DFT results

1. clean In<sub>0.5</sub>Ga<sub>0.5</sub>As(110) slab, As atom (bonded to 3 H, and to Ga of the surface) of intact adsorbed AsH3, adsorbed at a surface density of 0.69 × 10¹⁴ per cm²: r²SCAN ΔSCF on r²SCAN+rVV10 geometries (remark: its lab check passed, but had no case like this; the alloy is an ordered stand-in) As 3d5/2 chemical shift referenced to the substrate's own As 3d5/2 line 2.53 eV, As 3d5/2 initial-state shift vs. the substrate line 1.27 eV, core-hole screening contribution to the As 3d5/2 BE shift relative to the substrate signal 1.26 eV